Simulation summary

With PBEsol+SOC, we obtain for CrC4 (space group #58) (keeping the CrB4 lattice) a density of electronic states g(E) within roughly 0.4 eV on either side of the Fermi level of 0.401 states/eV per atom. Calculations on PtZrHfTeS5 (space group #8) with r²SCAN+rVV10 yield a density of electronic states g(E) within roughly 0.4 eV on either side of the Fermi level of 0.302 states/eV per atom and a ΔH_mix relative to HfZrPtS6 (Cm) and HfZrPtTe6 (Cm) of 16.78 meV atom⁻¹. With LDA, we obtain for Pt3SnZrSe10 (space group #156) (under 3 GPa pressure) a density of electronic states g(E) within roughly 0.4 eV on either side of the Fermi level of 0.219 states/eV per atom. Calculations on Ga2AuPt3Mg4 (space group #5) with HISS yield a density of electronic states g(E) within roughly 0.4 eV on either side of the Fermi level of 0.253 states/eV per atom. With PBEsol, we obtain for SnNi2Sb (space group #187) a density of electronic states g(E) within roughly 0.4 eV on either side of the Fermi level of 0.466 states/eV per atom. With r²SCAN+SOC, we obtain for Al8YCa3 (space group #156) a density of electronic states g(E) within roughly 0.4 eV on either side of the Fermi level of 0.483 states/eV per atom. With PBEsol, we obtain for InAg4 (space group #87) a density of electronic states g(E) within roughly 0.4 eV on either side of the Fermi level of 0.279 states/eV per atom, a Hill-averaged shear modulus G_H of 22.87 GPa, a polycrystalline Young's modulus (Hill) of 64.04 GPa, a single-crystal elastic constant C11 of 132.1 GPa, a single-crystal elastic constant C12 of 88.24 GPa and a single-crystal elastic constant C13 of 100.5 GPa. Calculations on CTi2 (space group #164) with LDA yield a density of electronic states g(E) within roughly 0.4 eV on either side of the Fermi level of 0.855 states/eV per atom. Calculations on HgAg2Li3At6 (space group #157) (keeping the Li3Ag2AuAt6 lattice) with rev-vdW-DF2 yield a density of electronic states g(E) within roughly 0.4 eV on either side of the Fermi level of 0.227 states/eV per atom. With r2SCAN, we obtain for Ti2ZrY3N6 (space group #12) a density of electronic states g(E) within roughly 0.4 eV on either side of the Fermi level of 0.318 states/eV per atom, a highest Γ-point phonon frequency of the simulation cell of 602.0 cm^-1 and a ΔH_mix relative to YTiN2 (R-3m) and YZrN2 (R-3m) of 14.02 meV atom⁻¹. Calculations on Ni6Rh3Sc2Y (space group #12) with r2SCAN yield a density of electronic states g(E) within roughly 0.4 eV on either side of the Fermi level of 0.748 states/eV per atom, a spin polarisation in the vicinity of the Fermi level of -39.44 %, a highest Γ-point phonon frequency of the simulation cell of 269.4 cm^-1, a maximum local spin moment of 0.587 μ_B and a ΔH_mix relative to ScRhNi2 (P4/mmm) and YRhNi2 (P4/mmm) of 7.194 meV atom⁻¹. Calculations on NbV2In (space group P4/mmm) with r²SCAN-L yield a density of electronic states g(E) within roughly 0.4 eV on either side of the Fermi level of 0.885 states/eV per atom and a ΔH_mix relative to Nb3In (P4/mmm) and V3In (P4/mmm) of 36.07 meV atom⁻¹. Calculations on Pd2CaAs4 (space group #139) with PBEsol yield a density of electronic states g(E) within roughly 0.4 eV on either side of the Fermi level of 0.354 states/eV per atom and a highest Γ-point phonon frequency of the simulation cell of 288.7 cm^-1. With r2SCAN, we obtain for YLaCa4Se6 (space group #12) a density of electronic states g(E) within roughly 0.4 eV on either side of the Fermi level of 0.265 states/eV per atom, a highest Γ-point phonon frequency of the simulation cell of 243.5 cm^-1 and a ΔH_mix relative to Ca2LaSe3 (P-3m1) and Ca2YSe3 (P-3m1) of 4.621 meV atom⁻¹. With PBEsol, we obtain for Sn7Ge6Pb2Si (space group #6) a density of electronic states g(E) within roughly 0.4 eV on either side of the Fermi level of 0.125 states/eV per atom and a ΔH_mix relative to Sn7Ge6Si3 (Pm) and Sn7Ge6Pb3 (Pm) of 10.58 meV atom⁻¹. With TM, we obtain for TaZrSi (space group #139) a density of electronic states g(E) within roughly 0.4 eV on either side of the Fermi level of 0.506 states/eV per atom.